lanthanum copper zinc silicide (LaCuZnSi2) (I-4m2, #119) by r²SCAN → La 5d orbital occupancy per atom 2.4, occupied La 5d band center relative to the Fermi level -3.32 eV, La 4f orbital occupancy per atom 0.2, occupied La 4f band center relative to the Fermi level -2.05 eV, Cu 3d orbital occupancy per atom 9.7, occupied Cu 3d band center relative to the Fermi level -3.86 eV
BaMg3P4O14 (P21/c, #14) by r²SCAN → Ba 5p orbital occupancy per atom 5.9, occupied Ba 5p band centre relative to the VBM -9.88 eV, P 3p orbital occupancy per atom 1.1, occupied P 3p band centre relative to the VBM -5.11 eV, O 2p orbital occupancy per atom 5.1, occupied O 2p band centre relative to the VBM -2.71 eV
NaY(PO4)F (C2/m) by r²SCAN → F 2p orbital occupancy per atom 5.6, occupied F 2p band centre relative to the VBM -2.94 eV
Pt2TiIn intermetallic (Pmmn, #59) by r²SCAN → In 5p orbital occupancy per atom 2.5, occupied In 5p band center relative to the Fermi level -4.03 eV
sodium lanthanum cerium sulfide (Na3La2CeS6) (C2/m, #12) by r²SCAN+rVV10 → La 5d orbital occupancy per atom 1.7, La 4f orbital occupancy per atom 0.2, occupied La 4f band centre relative to the VBM -2.60 eV, Ce 5d orbital occupancy per atom 1.7, Ce 4f orbital occupancy per atom 1.2, occupied Ce 4f band centre relative to the VBM -0.31 eV
Cu7Ag intermetallic (C2/m, #12) by r²SCAN → Cu 3d orbital occupancy per atom 9.8, occupied Cu 3d band center relative to the Fermi level -2.91 eV, Ag 4d orbital occupancy per atom 9.8, occupied Ag 4d band center relative to the Fermi level -5.47 eV
C6H6CeNO8S (P-1, #2) by r²SCAN+rVV10 → Ce 4f orbital occupancy per atom 1.2, occupied Ce 4f band centre relative to the VBM -0.31 eV, C 2p orbital occupancy per atom 2.4, occupied C 2p band centre relative to the VBM -7.21 eV, O 2p orbital occupancy per atom 4.7, occupied O 2p band centre relative to the VBM -5.69 eV
Y8NSe3S3 (R-3m, #166) by r²SCAN → S 3p orbital occupancy per atom 4.6, occupied S 3p band center relative to the Fermi level -5.52 eV
Cs2KGa9 (I-4m2) by r²SCAN → Ga 4p orbital occupancy per atom 2.2, occupied Ga 4p band centre relative to the VBM -3.02 eV
Ca2ZnSn (P21/m) by r²SCAN → Zn 3d orbital occupancy per atom 10, occupied Zn 3d band center relative to the Fermi level -7.30 eV, Sn 5s orbital occupancy per atom 1.7, occupied Sn 5s band center relative to the Fermi level -7.13 eV, Sn 5p orbital occupancy per atom 4.4, occupied Sn 5p band center relative to the Fermi level -1.66 eV
rubidium lithium uranium sulfide (RbLiU2S5) (I4/mcm, #140) by r²SCAN → Rb 4p orbital occupancy per atom 6.0, occupied Rb 4p band centre relative to the VBM -10.69 eV, U 6d orbital occupancy per atom 2.3, U 5f orbital occupancy per atom 2.8, occupied U 5f band centre relative to the VBM -0.81 eV, S 3p orbital occupancy per atom 4.6
potassium neptunium plutonium sulfide (K4NpPu3S8) (R-3m, #166) by r²SCAN+rVV10 → K 3p orbital occupancy per atom 6.0, occupied K 3p band centre relative to the VBM -14.31 eV, Np 6d orbital occupancy per atom 1.9, Np 5f orbital occupancy per atom 4.2, occupied Np 5f band centre relative to the VBM -0.41 eV, Pu 6d orbital occupancy per atom 2.0